DFT results

adsorbate-free Mo(110), surface Mo atom (bonded to 10 Mo, and to C of the adsorbate; 0.1 Å above the adsorbate-free surface's top heavy atom) beside intact adsorbed 1,3-dimethylimidazol-2-ylidene, adsorbate coverage of 0.89 per nm²
functional: RPBE ΔSCF on r2SCAN+rVV10 geometries
remark: its lab check passed, but had no case like this
Mo 3d5/2 core-electron binding energy (CEBE) from E$_F$ on a scale anchored to one measured line: 227.71 eV
Mo 3d5/2 binding energy shift relative to the substrate peak: -0.19 eV

NbAl$_3$ (space group I4/mmm, no. 139), $\mathrm{H_{i}}$ diffusion
functional: RPBE on rescaled r2SCAN geometries
remark: not checked against measurements
migration barrier for 3D diffusion without ZPE correction: 0.95 eV
E$_m$ for 3D diffusion (incl. r2SCAN ZPE): 0.94 eV

SiClI(ads) → SiCl(ads) + I(ads) on Si-terminated PtSi(011) (axes b < a < c)
functional: harmonic transition-state theory on optB88-vdW//rev-vdW-DF2
remark: the same calculation in rev-vdW-DF2 missed its lab check on barriers
log10(k$_f$/s⁻¹) at 200 °C: 11.5
log10(k$_f$/s⁻¹) at 300 °C: 11.7
log10(k$_f$/s⁻¹) at 400 °C: 11.8
log10 of the reverse rate coefficient in s⁻¹ per surface site at 300 °C, for unit coverages of the reacting species: 7.7

a-In–Ga–Zn–O with cation ratio In:Ga:Zn = 1:3:2, Ga atom (neighbours O at 1.80, 1.83 and 1.88 Å; H at 1.63 Å; nearest metal Ga at 3.05 Å; 1.63 Å from the defect) at an O vacancy holding two H (charge 0; as two H on metals; the missing O was bonded to 2 Ga and 1 Zn; nearest metals Ga at 1.9 Å, Ga at 2.0 Å, Zn at 2.2 Å, Ga at 3.1 Å and Ga at 3.2 Å)
functional: r²SCAN
remark: such values missed their lab check; a learned potential made the glass
⁷¹Ga quadrupolar coupling constant C_Q: 24.8 MHz
EFG tensor asymmetry: 0.36

a single Co adatom at a B step (with a triangular microfacet) of Rh(111)
functional: transition-state theory on PBEsol
remark: the same calculation in r2SCAN+rVV10 missed its lab check on barriers
per-path rate constant for adatom hopping on the terrace at 25 °C: 3.7e+08 s⁻¹
per-path rate constant for adatom hopping on the terrace at 100 °C: 2.2e+09 s⁻¹
per-path rate constant for adatom hopping on the terrace at 250 °C: 1.8e+10 s⁻¹
per-path rate constant for adatom hopping on the terrace at 400 °C: 5.6e+10 s⁻¹

adsorbate-free Ru(0001), C atom (bonded to 2 H, N and C; one of 3 alike) of intact adsorbed NEt3, adsorbate coverage of 0.99 per nm²
functional: r2SCAN ΔSCF on r2SCAN+rVV10 geometries
remark: its lab check passed, but had no case like this
C 1s core-electron binding energy (CEBE) from E$_F$ on a scale anchored to one measured line: 285.76 eV

hydroxylated monoclinic ZrO$_2$ ($\bar{1}$11) surface with a bridging OH density of 4.5 nm⁻², tetrakis(dimethylamido)hafnium adsorbed on a full inhibitor layer of acetylacetone (enol) (bound by Hacac + OH* → C5H7O2* + H2O; 3.0 per nm²), 1.33 nm² supercell, gas pressure 10 Pa
functional: transition-state theory on r2SCAN+rVV10
remark: not checked against measurements; with estimated vibrations
base-10 logarithm of the equilibrium fractional coverage of the intact adsorbate at 250 °C, without reactions: -10.2

one Li atom on suspended single-layer 1T-HfS$_2$ with a closest-spaced pair of V_S, one per face
functional: HSE06+rVV10 on r2SCAN+rVV10 geometries
remark: not checked against measurements
through-sheet diffusion barrier from where the atom lands: 2.21 eV

the gas-phase dissociation PdCpF → PdCp + F
functional: r2SCAN-D4//ωB97X-D3(BJ)
remark: not checked against measurements; a ground state's spin is unsure; a structure keeps a stray imaginary mode
BDE(0 K): 4.15 eV

the reaction AlCpI2* → AlCpI* + I* on Al/Ir-terminated IrAl(110)
functional: harmonic transition-state theory on rev-vdW-DF2
remark: this method missed its lab check on barriers; no saddle was found on the path
log10(k$_f$/s⁻¹) at 200 °C: 10.6
log10(k$_f$/s⁻¹) at 300 °C: 11.2
log10(k$_f$/s⁻¹) at 400 °C: 11.6
log10 of the reverse rate coefficient in s⁻¹ per surface site at 300 °C, for unit coverages of the reacting species: 7.3
base-10 logarithm of the reactive sticking coefficient at 300 °C: 0.0

gas-phase dissociative electron attachment e⁻ + ZnEt(OEt) → Zn(OEt) + C2H5⁻
functional: CCSD(T)//ωB97X-D3(BJ)
remark: not checked against measurements
thermochemical threshold at 0 K: 3.30 eV

otherwise clean 2×1-reconstructed Si(001) under an in-plane strain of +3.0%, reaction PH2* → PH* + H* (decomposition of an adsorbed fragment; the group's H moves to a surface Si atom that is two bonds from its site, and its P atom bonds to a surface Si atom that is two bonds from its site) at the two atoms of one dimer (Si-PH2 and Si-H), in-plane supercell area 2.51 nm²
functional: HSE06-D3(BJ)//r2SCAN+rVV10
remark: r2SCAN+rVV10 missed its lab check on barriers; a bare dimer is flat rather than buckled in some state; a spin crossing wasn't calculated; a structure isn't fully relaxed; its electronic state is in doubt; on this stretched face a flat dimer may be lower
reverse activation barrier E$_a$(rev): 1.27 eV

BN (space group F-43m), interstitial Cr
functional: HSE06
remark: a lower state may be missing; a charge may not be stable; this method missed its lab check
highest thermodynamically stable charge state: 3 e
minimum stable charge state: -2 e

reactant complex of the gas-phase reaction HfCpCl3 + Si(OOH)(OSiH3)3 → Hf(OOSi(OSiH3)3)Cl3 + CpH, singlet; second reactant: a molecular model of a hydroperoxide; surface modeled: silica
functional: PW6B95-D3(BJ)//ωB97X-D3(BJ)
remark: not checked against measurements
H − H(separated reactants) at 298 K: -67.9 kJ/mol

amorphous InGaZnO$_4$ quenched at 270 K/ps, O atom (neighbours Zn at 1.94 Å (which has 4 O), Zn at 1.94 Å (4 O), Zn at 2.02 Å (4 O), In at 2.22 Å (4 O); 2.97 Å from the defect) at an O vacancy (charge +1; the missing O was bonded to 1 In and 3 Zn; nearest metals In at 1.8 Å, Zn at 2.2 Å, Zn at 2.4 Å, Zn at 2.5 Å and Ga at 3.5 Å)
functional: LAK on r2SCAN geometries
remark: a learned potential made the glass; it may ionize in a larger cell; this form is never the stable one in HSE06
s-projected atomic spin population (PAW sphere): 0.010 electrons
atomic p spin population (PAW sphere): 0.087 electrons

Br-covered Au(100) at a coverage of 5.9 Br atoms/nm², starting from the clean surface, reaction 1/2 Br2(g) → Br(surface), 1.34 nm² slab cell
functional: RPBE//r2SCAN+rVV10
remark: r2SCAN+rVV10 missed its lab check
average reaction energy from zero to this coverage: -0.68 eV
mean differential reaction energy over the coverage step from 3.0 per nm² to this coverage: -0.58 eV

a bilayer of GaSe-type In2SSe (S-In-In-Se from the bottom) on InSe sliding from AbbA BccB to AbbA CaaC stacking, sites lettered from the bottom, anions in capitals, strained to a common lattice
functional: rev-vdW-DF2
remark: not checked against measurements; sensitive to the choice of valence shells
interlayer binding energy (in AbbA BccB stacking): 15.83 meV/Å²
sliding barrier (out of AbbA BccB stacking): 21.67 meV per unit cell
sliding barrier per area (out of AbbA BccB stacking): 1.568 meV/Å²
sliding barrier (out of AbbA CaaC stacking): 19.81 meV per unit cell
peak interlayer shear stress (out of AbbA BccB stacking): 341 MPa

low quartz (SiO$_2$), Mg at the Si position, charge -1, spin 1/2, about C1 symmetry, nucleus: O with 2 Si at 1.61 to 1.62 Å, 2.58 Å from the atom with the most spin
functional: PBEsol on HSE06 geometries
remark: HSE06, which gave the structure, may spread the hole too far
Fermi contact hyperfine coupling a$_{iso}$ of ¹⁷O: -0.42 MHz
¹⁷O dipolar hyperfine coupling T (A∥ = a$_{iso}$ + 2T): -9.44 MHz
quadrupolar coupling constant χ of oxygen-17: -4.99 MHz
site spin magnetisation (Voronoi-cell integration): 0.055 electrons

a-Si$_3$N$_4$ surface bearing 4.3 NH$_2$ groups and 4.3 NH groups per nm², reaction N-H* + Ru(tmm)(CO)3 → N-Ru(CO)3(tmm·H)* (Ru(tmm)(CO)3 = tricarbonyl(trimethylenemethane)ruthenium) at a full inhibitor layer of methanesulfonic acid (bound by MeSO3H + NH2* → CH3SO3* + NH3; 3.4 per nm²), less one molecule per cell,, 1.16 nm² supercell, gas pressure 10 Pa
functional: transition-state theory on r2SCAN+rVV10
remark: not checked against measurements; its edge-sharing tetrahedra may be unusually reactive; one patch of a glass that a learned potential made; the slab has a lower form; with estimated vibrations
lg(A/s⁻¹) for the forward reaction of the adsorbed reactant, T = 250 °C: 13.2
log10 of the rate constant from the adsorbed state in s⁻¹ at 250 °C: -4.6

monoclinic (P21/c) phase of ZrO$_2$ doped with Si at 6.25% of cation sites in a planar arrangement filling adjacent cation layers in sequence, perpendicular to the polar phase's c axis, Zr$_{30}$Si$_2$O$_{64}$ cell at its equilibrium lattice parameters
functional: r²SCAN
remark: not checked against measurements; the monoclinic phase is strongly distorted
shortest axis of the pseudocubic unit cell: 5.140 Å
median of the three pseudocubic lattice parameters: 5.158 Å
max(a$_{pc}$, b$_{pc}$, c$_{pc}$): 5.391 Å

wurtzite AlN (space group P6$_3$mc, no. 186), pair made of a vacancy on the N sublattice and Mg at the Al position, lowest-energy configuration for each charge state
functional: DD-r2SCAN
remark: not checked against measurements
relaxation volume of the defect with charge 0: 2.7 Å^3
formation energy sensitivity to equibiaxial tensile strain in the (001) plane for the defect with charge 0, ∂E$_{form}$/∂ε: -77 meV/%
strain derivative of the defect formation energy for uniaxial stress along [100] (tensile strain positive), charge state 0, minimum over defect orientations: -30 meV/%
strain sensitivity of the defect formation energy under [100] uniaxial tensile stress, signed maximum over orientations (q = 0): -23 meV/%

amorphous SiO$_2$ with one OH group per six Si atoms (Si$_{36}$O$_{75}$H$_6$ model), one CO molecule, at the minimum-energy site of one simulation cell, centre 3.27 Å from the closest atom of the guest-free glass, closest contact C···O = 3.13 Å
functional: r2SCAN+rVV10
remark: not checked against measurements; the glass is a bond-switching model
solution energy (relative to the free gas, negative if bound): -0.36 eV
ZPE correction to E$_{sol}$: 0.03 eV

zinc-blende Si$_{0.5}$Ge$_{0.5}$, Zn at the Si position, an ordered alloy, charge -2, atom: Si with 4 Ge at 2.38 to 2.41 Å, 3.9 Å from the defect
functional: PBEsol ΔSCF on r2SCAN geometries
remark: such values missed their lab check; one k-point can split like atoms by about 0.3 eV; the frozen core may make Si's shifts 10 to 20% too large
Si 2p core-level shift relative to the perfect crystal: -0.55 eV

isolated neutral O–Fe atom pair, spin-polarized (unrestricted), lowest state found
functional: scalar-relativistic r2SCAN
mean-square total spin ⟨S²⟩ at a distance of 0.4 Å: 2.10
mean-square total spin ⟨S²⟩ at a distance of 0.45 Å: 2.01
mean-square total spin ⟨S²⟩ at a distance of 0.5 Å: 2.00
mean-square total spin ⟨S²⟩ at a distance of 0.6 Å: 2.00
mean-square total spin ⟨S²⟩ at a distance of 0.7 Å: 2.00
mean-square total spin ⟨S²⟩ at a distance of 0.8 Å: 2.00

C$_2$H$_2$O$_4$ dissolved in water, singlet, protonated at carboxyl O ×2; ligand, in any protonation state: oxalate
functional: ωB97M-V/SMD//B3LYP-D4 with 12 explicit outer waters
mean total intrinsic atomic orbital (IAO) charge of the outer-shell waters: 0.19 e

2H-MoS$_2$, H interstitial defect, 2H polytype, at the measured lattice, charge -1, Cs symmetry, local vibrational mode: the 3rd highest of 3, a bend or wag of H across its bond to S
functional: PBEsol
harmonic frequency: 604 1/cm

a-In–Ga–Zn–O with cation ratio In:Ga:Zn = 5:1:3, O atom (bonded to 3 In at 2.12 to 2.26 Å), defect-free, melt-quenched sample 2
functional: r2SCAN with semicore states
remark: such values missed their lab check; a learned potential made the glass
NQCC C_Q for ¹⁷O: 6.46 MHz

the reaction AlH(CH3)2Cl* → Al(CH3)2Cl* + H* on Al/Ni-terminated NiAl(110)
functional: rev-vdW-DF2
remark: this method puts whole depositions too far uphill
surface reaction energy ΔE, each adsorbate in its own cell: -0.70 eV

body-centered cubic Ta, substitutional Li
functional: r²SCAN
remark: the same calculation in PBEsol missed its lab check
one third of the trace of the isotropic elastic dipole tensor, Tr(P)/3 (positive if the defect expands the lattice): -3.9 eV

gaseous Ti(CH3)Cl3, 10 Pa in 100 Pa of N2
functional: unimolecular rate theory on ωB97M(2)//PBE0-D3(BJ)
remark: the same calculation in ωB97M-V missed its lab check on main-group rates
upper bound on the total one-step unimolecular decomposition rate constant, as log10(k/s⁻¹), at 100 °C: -13.3
upper bound on the total one-step unimolecular decomposition rate constant, as log10(k/s⁻¹), at 200 °C: -7.0
upper bound on the total one-step unimolecular decomposition rate constant, as log10(k/s⁻¹), at 300 °C: -3.1
upper bound on the total one-step unimolecular decomposition rate constant, as log10(k/s⁻¹), at 400 °C: -0.6
temperature giving an upper bound of 0.01 s⁻¹ on the total first-order rate constant for one-step unimolecular decomposition: 340 °C

Ni2ScAl (space group Fm-3m)
functional: PBEsol
remark: not checked against measurements
electron-phonon coupling strength λ: 0.294
transport lambda from the Eliashberg transport spectral function, 2∫α²_trF(ω)/ω dω: 0.340
logarithmically averaged phonon energy ħω_log: 15.3 meV

single interstitial Mn atom in a-SiO$_2$, in the 0 charge state, mean over the most stable site of each cell
functional: HSE06 on r2SCAN geometries
remark: not checked against measurements; a learned potential made the glass
solution energy relative to a free manganese atom: -0.42 eV